First-principles data

- calcium hafnate (Imma, No. 74): r²SCAN (remark: without LO-TO splitting) highest-frequency Γ mode without LO–TO splitting 814 cm⁻¹
- calcium aluminum tantalum oxide Ca2AlTaO6 (P21/c, No. 14): r²SCAN (remark: without LO-TO splitting) highest-frequency Γ mode without LO–TO splitting 851 cm⁻¹
- intermetallic ThIrGa (P-62m, No. 189): r²SCAN (remark: without LO-TO splitting) highest-frequency Γ mode without LO–TO splitting 200 cm⁻¹
- FePO4F (C2/c, No. 15): r2SCAN+U (remark: without LO-TO splitting) highest-frequency Γ mode without LO–TO splitting 1020 cm⁻¹
- Sb2TeS2 (R3m, No. 160): r2SCAN+rVV10 (remark: without LO-TO splitting) highest-frequency Γ mode without LO–TO splitting 251 cm⁻¹
- barium titanium ruthenium oxide Ba4TiRu3O12 (R-3m, No. 166): r²SCAN (remark: has imaginary modes; without LO-TO splitting) highest-frequency Γ mode without LO–TO splitting 748 cm⁻¹
- hexagonal RbMgF3 (P63/mmc): r²SCAN (remark: without LO-TO splitting) highest-frequency Γ mode without LO–TO splitting 534 cm⁻¹
- indium(I) iodide (Cmcm, No. 63): r2SCAN+rVV10 (remark: without LO-TO splitting) highest-frequency Γ mode without LO–TO splitting 89 cm⁻¹